With DFT-r2SCAN, we obtain for Al2SbO6 (space group P42/mnm) a bulk modulus of 220 GPa.
Calculations on N3Sc4Sn (space group P6_3/mmc, no. 194) with DFT-r2SCAN yield a field gradient Vzz (Sn) of -31.7 ×10²¹ V/m² and a field gradient's asymmetry (Sn) of 0.00.
Calculations on F2O6P2Sb (space group P-3, no. 147) with DFT-HSE06 yield a theoretical band gap of 1.4 eV.
With DFT-r2SCAN, we obtain for Cu6GaO8 (space group Fm-3m, no. 225) a log moment slope with log volume of 0.57 and a hydrostatic bulk modulus of 155 GPa.
With DFT-r2SCAN, we obtain for CaCuSi (space group P-6m2, no. 187) a states at the Fermi level of 0.46 per eV per atom.
Calculations on Fe6Si5Ti (space group Immm, no. 71) with DFT-r2SCAN yield an interband ε2 (3 eV) of 24 and an interband ε2 (5 eV) of 9.1.
With DFT-r2SCAN, we obtain for CaY4Pd5 (space group P4/mmm) an interband ε2 (0.5 eV) of 27, an interband ε2 (0.75 eV) of 11, an interband ε2 (1 eV) of 10, an interband ε2 (1.25 eV) of 15, an interband ε2 (1.5 eV) of 15 and an interband ε2 (2 eV) of 7.8.
With DFT-r2SCAN, we obtain for Ag6Ca5Y (space group Cmmm, no. 65) a plasma frequency of 4.92 eV, a rms Fermi velocity of 5.59 ×10⁵ m/s, a resistivity times mean free path of 12.3 ×10⁻¹⁶ Ω m², a lowest plasma frequency of 4.52 eV, a highest plasma frequency of 5.24 eV and a resistivity times mean free path along best axis of 11.0 ×10⁻¹⁶ Ω m².
With r2SCAN+rVV10, we obtain for Cl6CuRhTl (space group C2, no. 5) an electron density of states mass of 4.3 m_e, an effective density of conduction states at 300 K of 2.2e+20 per cm³, a distance to the next conduction band of its spin of 1.31 eV, a distance to the conduction bottom of the other spin of 1.25 eV, a hole mass of 3.7 m_e and a hole density of states mass of 2.5 m_e.
Calculations on LaO4SrV (space group Cc, no. 9) with DFT-r2SCAN yield a mean spins with what they induce (V) of 1.9 μB.
With r2SCAN+rVV10 shifted to the HSE06 gap, we obtain for CdLiRbS2 (space group C2/m, no. 12) an onset of direct absorption at 1 per μm of 3.03 eV, a theoretical onset above band gap of 0.08 eV, an onset of direct absorption at 10 per μm of 4.09 eV, a direct absorption at 589 nm of 0.00 per μm and an efficiency of an ideal solar cell 0.5 μm thick by direct absorption of 4.3 %.
Calculations on Cu4FeS4 (space group I-42m, no. 121) with DFT-r2SCAN yield a volume of 17 Å³ per atom.
Calculations on MgO8V4 (space group Cm, no. 8) with DFT-HSE06 yield a hole density of states mass of 7.5 m_e and an effective density of valence states at 300 K of 5.1e+20 per cm³.
With r2SCAN shifted to the HSE06 gap, we obtain for Si64Zn (space group P-43m, no. 215) a direct absorption at 589 nm of 3.2 per μm and an efficiency of an ideal solar cell 0.5 μm thick by direct absorption of 0.7 %.
With DFT-r2SCAN, we obtain for CuNiRh6 (space group C2/m, no. 12) a log moment slope with log volume of 1.90 and a hydrostatic bulk modulus of 253 GPa.
With DFT-HSE06, we obtain for Rb2MnSiTe4 (space group I-42m) a theoretical least direct gap of 2.12 eV and a theoretical band gap with spin-orbit coupling of 1.77 eV.